Computed values

We ran DFT (PBEsol) on Au8Pd4In3Bi (space group I4/mmm) and found that its V/N is 17.5 Å³ per atom.
When a (110) film of PbSnTe2 (~10 Å slab cut parallel to {100} of the cubic parent structure, with Cd occupying the outermost Sn sites) is calculated with DFT-LDA (remark: doubtful), the workfunction is 4.96 eV.
We ran DFT-LDA on a sheet of alpha-tin monosulfide (space group Pnma, No. 62) (1 ML) (remark: doubtful: it includes the strain energy of another functional's geometry) and found that its E_form is -0.39 eV atom⁻¹.
We ran DFT (r2SCAN) on Si4GeC2Sn (space group Pm) and found that its D(E) averaged from about 0.4 eV below to about 0.4 eV above EF is 0.146 states/eV per atom.
We ran DFT-LDA on the HfW (100) surface (space group Cmmm, No. 65) (film 8.3 angstroms in thickness) (remark: doubtful: it includes the strain energy of another functional's geometry) and found that its surface energy is 2.57 J/m2.
We ran DFT-LDA on the oP10-iron tetraboride (010) surface (film 5.3 angstroms in thickness) (remark: doubtful: it includes the strain energy of another functional's geometry) and found that its surface energy is 4.51 J/m2.
When WMoN2 (space group P3m1, No. 156) is calculated with DFT (PBEsol), the elastic stiffness constant C33 is 678.1 GPa and the elastic stiffness constant C44 is 49.92 GPa.
We ran DFT (PBE) on As-site Ga (4-fold site) in YCuAs2 (space group P4/nmm, No. 129) (1 out of 16) and found that its D(E) averaged from about 0.4 eV below to about 0.4 eV above EF is 0.281 states/eV per atom.
We ran PBEsol+D3(BJ) on the Mg4ZnO5 (001) surface (space group Immm, No. 71) (film 7.4 angstroms in thickness) and found that its surface energy is 3.07 J/m2.
When neutral In on the Sb site in In2AsSb (space group P3m1, No. 156) (biaxial ε∥ = +1% on (0001), 36 atoms/cell) is calculated with HSEsol (remark: doubtful), the total magnetic moment per cell is 0.000 Bohr magnetons.
When the HfTa2NbO8 (010) surface (space group Imm2, No. 44) (film 10.5 angstroms in thickness) is calculated with DFT (PBEsol), the D(E) averaged from about 0.2 eV below to about 0.2 eV above EF is 0.397 states/eV per atom.
We ran PET-MAD-S 1.6 (machine-learned potential) on AlGaF6 (space group R-3, No. 148) and found that its V/N is 11.0 Å³ per atom.
When the TaVO5 (010) surface (space group P21/m, No. 11) (film 9.3 angstroms in thickness) is calculated with DFT (PBEsol), the electron affinity is 5.29 eV.
When Mo-site Bi (next to 2 Se and 4 Te) in MoSeTe (space group Pmma, No. 51) (1 out of 8) is calculated with DFT-LDA (remark: doubtful), the total magnetic moment per cell is 0.499 Bohr magnetons and the largest atomic spin magnetic moment is 0.091 Bohr magnetons.
We ran DFT (PBE) on a neutral In monovacancy (site 1 of 2) in InGaAlN3 (space group Cm, No. 8) (supercell of 24 atoms) and found that its mean radial shift ⟨Δr⟩ of the defect's first neighbours (negative if inward) is 0.102 Å and its largest displacement of a host atom is 0.159 Å.
We ran DFT (r2SCAN) on the (100) surface of YNiSi3 (space group Cmmm) (5.8 Å film) (remark: doubtful: it includes the strain energy of another functional's geometry) and found that its surface energy is 1.64 J/m2.
We ran DFT (PBE) on a neutral Ge monovacancy (site 5 of 7) in SnGe7 (space group P3m1, No. 156) (supercell of 32 atoms, under tin-rich conditions) (remark: doubtful) and found that its formation energy E_f is 2.09 eV.
When neutral Ge on the Se site in SnGe2SeTe2 (space group P3m1, No. 156) (pure-element reservoirs, 24-atom supercell) is calculated with DFT (PBE) (remark: doubtful), the formation energy E_f is 1.74 eV.
When a sheet of MoTe2 (space group P21/m) (1 layer) is calculated with PBE+D3(BJ), the mean nearest-neighbour distance is 2.724 Å, the thickness between the outermost atoms is 4.126 Å, the a is 3.360 Å and the lattice parameter b is 6.348 Å.
We ran DFT (PBE) on Hf3WO8 (space group P1, No. 1) and found that its E_form is -2.92 eV atom⁻¹.
When HfTa2Si6 (space group C222, No. 21) is calculated with SevenNet-0 (machine-learned potential), the frequency of the lowest Γ-point optical mode (negative values denote imaginary frequencies) is 78.45 cm⁻¹.
We ran PW91 on N-site Se (next to 3 Si) in Ge3Si3N8 (space group R3, No. 146) (1 out of 16) (remark: doubtful: it includes the strain energy of another functional's geometry) and found that its substitutional energy is 4.43 eV.
We ran MACE-MPA-0+D3(BJ) (machine-learned potential) on the (110) surface of β-HgS (space group F-43m) (22.9 Å film) and found that its surface energy is 0.35 J/m2.
When the CdHgTe2 (11-20) surface (space group R3m, No. 160) (film 9.4 angstroms in thickness) is calculated with DFT (PBE), the surface energy is 0.15 J/m2.
When Na6SbPS8 (space group P-4) is calculated with DFT (PBE), the V/N is 23.0 Å³ per atom.
When SnGe5Si2 (space group P3m1, No. 156) is calculated with DFT (PBE), the D(E) averaged from about 0.4 eV below to about 0.4 eV above EF is 0.083 states/eV per atom.
When Zn2SnSiN4 (space group Pc, No. 7) is calculated with MACE-MPA-0 (machine-learned potential), the Hill-averaged shear modulus GH is 79.17 GPa, the polycrystalline Young's modulus (Hill) is 202.5 GPa and the maximum zone-centre phonon frequency ω_max of the modelled cell is 753.2 cm⁻¹.
When a sheet of BiSbOS2 is calculated with DFT (PBEsol) (remark: doubtful), the electron affinity is 3.22 eV.
We ran SCAN on Zr5ScGaTe2 (space group Amm2, No. 38) (remark: doubtful: it includes the strain energy of another functional's geometry) and found that its E_form is -0.74 eV atom⁻¹.
We ran WC on Ti3Co2PtGeSi2 (space group Amm2) and found that its D(E) averaged from about 0.4 eV below to about 0.4 eV above EF is 0.753 states/eV per atom.
We ran DFT (PBE) on the (0001) surface of TaGeSi (space group P3212) (6.7 Å film) (remark: doubtful: it includes the strain energy of another functional's geometry) and found that its surface energy is 2.03 J/m2.
When a neutral W monovacancy (site 4 of 4) in W4S7Se (space group Cm, No. 8) (supercell of 24 atoms) is calculated with PBE+D3(BJ), the mean radial shift ⟨Δr⟩ of the defect's first neighbours (negative if inward) is -0.004 Å and the largest displacement of a host atom is 0.435 Å.